Computed values

Crystal  Symmetry  Case  Functional  Result
CuSnBiSe3  #11  (001) surface, 8.8 Å thin film  BEEF-vdW  E_vac − E_CBM 4.16 eV
ScPd5As  P4/mmm  Si substituting for As, 1 in 4  DFT (r2SCAN)  substitutional energy -0.79 eV
InAl3P2As2  R3m  (11-20) surface, 10.0 Å film  vdW-DF3-opt1  E_vac − E_CBM 4.55 eV
IrCu2O5  #15  nitrogen incorporated on the oxygen sublattice (N_O) (2-fold site), substituted fraction x = 1/30  DFT (r2SCAN)  length of lattice vector a 9.612 angstrom; b lattice parameter 5.358 angstrom; cell length c 6.987 angstrom; mean dopant–neighbour distance over the 2 closest atoms 1.798 angstrom; volumetric strain based on volume per atom 0.051 %